## clean m-ZrO2(-111), surface Zr atom (bonded to 6 O, and to Cl of the adsorbate; 0.9 Å below the adsorbate-free surface's top heavy atom) beside the adsorbed product of the step MoO2Cl2 → MoO2Cl* + Cl*, adsorbed at a surface density of 0.75 × 10¹⁴ per cm²
HSE06 ΔSCF on r2SCAN+rVV10 geometries results
remark: its lab check passed, but had no case like this; the product may have lower forms; less sure for a transition metal in a compound
core-level Zr 3d5/2 binding-energy shift (relative to the substrate's own line): 0.44 eV